First-principles data

MgCo3Al2 (P4/mmm)
functional: r2SCAN meta-GGA
ρλ along the c-axis: 17.28 10⁻¹⁶ Ω m²

CsNbO3 (P4mm)
functional: sX-LDA
theoretical min. direct gap: 3.718 eV

YHf2TaO8 (I-4m2)
functional: GAM
hole effective mass mh* harmonically averaged over directions: 2.554 m_e

MgZn2O3 (P3m1), at 10 GPa
functional: r2SCAN meta-GGA
volume: 11 A^3/atom

GaAl3AsSb3 (R3m), uniaxial strain ∥ [1-100]: -1.5%
functional: PBEsol0
theoretical min. direct gap: 1.445 eV

B2 RhAl (Pm-3m), -1% uniaxial strain along [110]
functional: vdW-DF-cx
remark: without LO-TO splitting
highest phonon wavenumber at q = 0 (without LO–TO splitting): 294 cm^-1

Lu2AsTe (R3m)
functional: r2SCAN meta-GGA
theoretical Eg: 0.0 eV

LaLuCu2O2S2 (P4mm)
functional: r2SCAN meta-GGA
remark: without LO-TO splitting
highest phonon wavenumber at q = 0 (without LO–TO splitting): 516 cm^-1

ZrMoW4 (F-43m)
functional: PET-OMAD-S (machine-learned potential)
E_form: 0.1 eV/atom

CuScTe2 (I-42d)
functional: PET-MAD-S 1.6 (machine-learned potential)
remark: without LO-TO splitting
highest phonon wavenumber at q = 0 (without LO–TO splitting): 236 cm^-1

WSiC2 (P63mc)
functional: BEEF-vdW
theoretical Eg: 0.0 eV

R-Nb2O5
functional: BLYP
theoretical Eg: 2.0 eV
lab value: Nb2O5 (phase not stated): band gap 3.49 eV